Computed values

the first transition state (TS1) along the pathway by which HF breaks the Ti–O bond of Ti(OH)F2-OTi(OH)3 (a cluster representing TiO2) in water (3 further explicit waters, etchant at 1 mol/L, a path on which the metal first binds the new group; at this point: Ti-F forms and H transfer) was studied in ωB97M-V/SMD//B3LYP-D4, where its Ti-O Wiberg bond order (bond to the leaving group) equals 0.52, its intrinsic atomic orbital charge on the central Ti equals 1.44 e, its intrinsic atomic orbital charge on the leaving O equals -0.65 e and its Ti-F Wiberg bond order (forming bond) equals 0.15. the second intermediate in the aqueous cleavage of the Ti-O bond of TiF3-OSi(OH)3 (a cluster model of a silicate of Ti) by HF with H3O⁺ (3 further explicit waters, etchant at 1 mol/L, its parts already together, a path on which the metal first binds the new group; at this point: with the bond whole and a new group other than water on the metal) was studied in ωB97M-V/SMD//B3LYP-D4, where its Ti-O Wiberg bond order (bond to the leaving group) equals 0.23, its intrinsic atomic orbital charge on the central Ti equals 1.66 e and its intrinsic atomic orbital charge on the leaving O equals -0.87 e.